Calculated properties

Within RPBE, intergranular nitrogen diffusion along the Σ3(112)[1-10] symmetrical tilt boundary in fcc iridium (remark: the same calculation in r2SCAN missed its lab check) is found to have a ΔE for moving the solute from its most stable bulk Ir site to the segregation site (negative = downhill) of -0.59 eV.